DFT results

According to WC, tetragonal Cs2TaOI4Br [I4mm] (remark: without LO-TO splitting) has a highest Γ-point phonon frequency of 931 1/cm.

According to LDA, Ba2SrWO6 [R-3] has an atomic volume of 15.2 Å3/atom.

According to LAK, trigonal ScIn2N3 [P3m1] has an average electron effective mass of 0.19 m_0.

At the PET-OMat-S (machine-learned potential) level, monoclinic NiPt2Au9 [C2/m] (biaxial ε_∥ = -1.5%, (001) plane) shows a lowest optical phonon frequency at Γ (imaginary shown as negative) of 26.47 1/cm.

According to PET-OMAD-S (machine-learned potential), rhombohedral Sn2CGe [R3m] has a compression modulus of 74 GPa.

According to LDA, tetragonal copper(I) tetraiodomercurate(II) (remark: without LO-TO splitting) has a highest Γ-point phonon frequency of 162 1/cm.

At the r²SCAN level, Mg2In3GaO8 [R-3m] (-2.4% biaxial strain in the (11-20) plane) shows a lowest optical phonon frequency at Γ (imaginary shown as negative) of 86.66 1/cm, a relative permittivity ε_r (electronic contribution, averaged over directions) of 3.611 and an orientationally averaged refractive index in the long-wavelength limit of 1.900.

According to HISS+SOC, cubic Mg3ZrIr4 [Im-3m] has a density of states N(E) averaged over approximately E_F ± 0.2 eV of 0.231 states/eV per atom.

At the HSE level, orthorhombic MgBeC4 [Cmmm] shows a calculated min. direct gap of 3.694 eV.

At the HSE level, monoclinic Lu2BiSbO8 [C2] shows a density ρ of 9.057 g/cm^3, an avg. NN distance r_NN of 2.022 Å, an a-axis lattice constant of 7.006 Å, a b lattice parameter of 10.92 Å, a lattice constant c of 5.092 Å and an interaxial angle β in the conventional cell of 130.5 °.

According to GGA-PBEsol, trigonal HfMoInN [P-3m1] (remark: without LO-TO splitting) has a highest Γ-point phonon frequency of 551 1/cm.

According to GGA-PBEsol, cubic SrMg2Y [Fm-3m] has an elastic-constant Debye temperature T_D of 243.2 K.